DFT results

r2SCAN+rVV10 gives Ag2SnTe3 (space group Cmc21) an occupied Te 5s band centre relative to the VBM of -11.45 eV, a number of 5p electrons per tellurium atom in filled states of 4.5 and an occupied Te 5p band centre relative to the VBM of -2.83 eV. r²SCAN predicts that SnAuPdY (space group F4̄3m) has an absorptive part of the interband relative permittivity at 3 eV of 6.8 and an absorptive part of the interband relative permittivity at 5 eV of 9.2. r²SCAN gives Tl2Y2TiS6 (space group C2/m) a bandgap (r2SCAN, SOC not included) of 0.92 eV. r²SCAN gives GeRuS (space group Pmn2₁) a band gap pressure coefficient of 6.1 meV/GPa, a computed hydrostatic deformation potential of the gap (dE_g/dlnV) of -0.92 eV, a computed V(∂E_g^dir/∂V) of -1.18 eV and a bulk modulus B of 151 GPa. r2SCAN+rVV10 gives AuK₃H₂ (space group P2₁/m) an atomic volume of 26.4 A^3/atom. r2SCAN+U+rVV10 predicts that VBr3 (space group P-1) has an elastic modulus c24 of 0.0 GPa, an elastic modulus c25 of 1.9 GPa, an elastic modulus c26 of 0.8 GPa, an elastic modulus c34 of -0.5 GPa, an elastic modulus c35 of -0.3 GPa and an elastic modulus c36 of 0.8 GPa. r2SCAN+U+rVV10 predicts that Mn₂Cs₃Br₂Cl₅ (space group I4/mmm) has a mean Bader atomic volume of cesium of 36.1 Å^3, a mean Bader atomic volume of manganese of 11.6 Å^3, a mean Bader atomic volume of bromine of 41.7 Å^3 and a mean Bader atomic volume of chlorine of 28.7 Å^3. r²SCAN predicts that Am₃LaN₄ (space group Cmmm) has a 450 nm reflectance of 31 %, a 550 nm reflectance of 29 %, a 633 nm reflectance of 28 % and a 650 nm reflectance of 28 %. HSE06 gives PtTl₂Br₄Cl₂ (space group C2/m) a computed bandgap energy of 2.00 eV. r²SCAN predicts that Cu₂Mg₂SbAs (space group Pm) has a copper 3d density of states at the Fermi energy per eV per copper atom of 0.031, an antimony 5s density of states at the Fermi energy per eV per antimony atom of 0.008, an antimony 5p density of states at the Fermi energy per eV per antimony atom of 0.087, an arsenic 4s density of states at the Fermi energy per eV per arsenic atom of 0.011 and an arsenic 4p density of states at the Fermi energy per eV per arsenic atom of 0.077. r²SCAN predicts that PuPdBaS₃ (space group P2₁/m) has a ΔE_f of -1.82 eV atom⁻¹. r²SCAN gives Ag₄YLa (space group Cmmm) (remark: metallic, and in good metals electrons carry most of the heat) a bulk-to-shear modulus ratio of 3.28, a longitudinal sound velocity v_L of 3.56 km s⁻¹, a transverse acoustic velocity of 1.66 km s⁻¹, an average acoustic velocity of 1.87 km s⁻¹, a T_D of 196 K and a lower limit of lattice thermal conductivity of 0.48 W/(m·K). r²SCAN predicts that Ga₃IrRh₂Zr₃ (space group P6̄2m) has a mean Bader atomic volume of zirconium of 13.7 Å^3, a mean Bader atomic volume of rhodium of 22.0 Å^3, a mean Bader atomic volume of iridium of 22.2 Å^3 and a mean Bader atomic volume of gallium of 15.3 Å^3. r2SCAN+rVV10 predicts that ZnTbFrSe₃ (space group Cmcm) has a closest Zn–Se contact distance of 2.43 Å, a closest Tb–Se contact distance of 2.86 Å and a closest Fr–Se contact distance of 3.67 Å. r²SCAN gives Ru₂MgO₆ (space group P3̄1m) a Bader partial charge averaged over Mg sites of 1.78 e, a Bader partial charge averaged over Ru sites of 2.13 e and a Bader partial charge averaged over O sites of -1.01 e. HSE06 predicts that SrCa3IrO6 (space group C2) has a largest unsigned sphere-projected magnetic moment among iridium sites of 0.51 Bohr magnetons. r²SCAN gives Ni₂MgY₂ (space group Cmmm) a Bader partial charge averaged over Y sites of 1.46 e, a Bader partial charge averaged over Mg sites of 0.31 e and a Bader partial charge averaged over Ni sites of -1.61 e. r²SCAN gives Sr2PaNpO8 (space group P2/m) a ΔE_f of -3.26 eV atom⁻¹. HSE06 gives SrAgBi (space group P63/mmc) a bandgap calculated with spin–orbit coupling (SOC) of 0.00 eV. r²SCAN gives SrYRh6B4 (space group Pmmm) a closest Rh–B contact distance of 2.17 Å, a nearest-neighbour spacing d(Sr–Sr) of 2.95 Å and a nearest-neighbour spacing d(Y–Y) of 2.95 Å. r²SCAN gives GaBa₂SbO₆ (space group Fm3̄m) a G-modulus of 90.1 GPa, a Young's modulus of 227 GPa, a Poisson coefficient of 0.26, a mass per unit volume of 7.13 g/cm^3, a bulk modulus B of 159 GPa and an A_U of 0.86. r2SCAN+rVV10 gives C₁₄H₁₃N₃O₂S (space group P1̄) a closest C–H contact distance of 1.08 Å, a closest C–O contact distance of 1.22 Å, a closest C–N contact distance of 1.30 Å, a nearest-neighbour spacing d(N–N) of 1.35 Å, a nearest-neighbour spacing d(C–C) of 1.38 Å and a closest C–S contact distance of 1.72 Å. r²SCAN gives Ca7Rh2Au2 (space group Imm2) a bandgap calculated with spin–orbit coupling (SOC) of 0.00 eV. r²SCAN gives TaTi₂B₄ (space group Immm) a ΔE_f of -0.95 eV atom⁻¹.